* triclinic B4 Cu1 Li6 O10 in P1: r²SCAN0 calculated E$_{gap}$ (HOMO-LUMO) 5.749 eV, highest spin magnetic moment among all atomic sites 0.761 Bohr magnetons
* chalcopyrite CdSnAs2 in I-42d, Zn substituting for Cd, 1 in 8: LDA calculated E$_{gap}$ (HOMO-LUMO) 0.000 eV
* InAl5N3As3 in Cm: r²SCAN+D3(BJ) calculated E$_{gap}$ (HOMO-LUMO) 0.145 eV
* AlAs, Li$_{\mathrm{Al}}$ defect, 1 in 16: r²SCANh calculated E$_{gap}$ (HOMO-LUMO) 0.000 eV
* CaLa$_2$RuO$_6$ in P2$_1$/c, Sn$_{\mathrm{Ca}}$ defect, 1 in 4: EV93 calculated E$_{gap}$ (HOMO-LUMO) 0.082 eV
* Y2In3Al3N8 in P-4, neutral Y vacancy (site 2 of 2), 32-atom cell: HSE06 (remark: doubtful) calculated E$_{gap}$ (HOMO-LUMO) 0.234 eV
* TiS$_2$ in I4$_1$/amd, Te$_{\mathrm{Ti}}$ defect, 1 in 8: PBEsol calculated E$_{gap}$ (HOMO-LUMO) 0.025 eV
* HgZn3S3Te in P3m1, P substituting for Te, 1 in 4: LDA (remark: doubtful: the moment doesn't fit the electron count, so bands are partly filled on this k-mesh) calculated E$_{gap}$ (HOMO-LUMO) 0.000 eV
* Ge, Li$_{\mathrm{Ge}}$ defect, 1 in 32: N12 calculated E$_{gap}$ (HOMO-LUMO) 0.000 eV
* Cd$_3$Hg$_3$S$_4$Se$_2$ in P3m1, P$_{\mathrm{Se}}$ defect (next to 4 Cd), 1 in 6: SCAN+rVV10 calculated E$_{gap}$ (HOMO-LUMO) 0.000 eV
* Ga$_5$Al$_2$As$_5$Sb$_2$ in Cm, V$_{\mathrm{Sb}}^{×}$ defect (next to 3 Al and 1 Ga), 42-atom cell: HSEsol (remark: doubtful: the moment doesn't fit the electron count, so bands are partly filled on this k-mesh) calculated E$_{gap}$ (HOMO-LUMO) 0.000 eV, total spin moment per cell 0.500 Bohr magnetons, highest spin magnetic moment among all atomic sites 0.062 Bohr magnetons
* SnGe2Se2Te in P3m1, Bi substituting for Ge (site 3 of 4), 25% Bi: LDA calculated E$_{gap}$ (HOMO-LUMO) 0.000 eV
* Hg$_3$ZnTe$_4$ in Amm2: r²SCAN+D3(BJ)-ATM calculated E$_{gap}$ (HOMO-LUMO) 0.000 eV
* BaTi$_2$Nb$_2$O$_6$ in P4/mmm: HSE03 calculated E$_{gap}$ (HOMO-LUMO) 0.029 eV
* KAuTe in P6$_3$/mmc, Sb$_{\mathrm{Te}}$ defect, 1 in 8: LDA calculated E$_{gap}$ (HOMO-LUMO) 0.000 eV
* Cs2SnHgBr6 in Fm-3m, Sb substituting for Sn, 1 in 4: PBEsol calculated E$_{gap}$ (HOMO-LUMO) 0.000 eV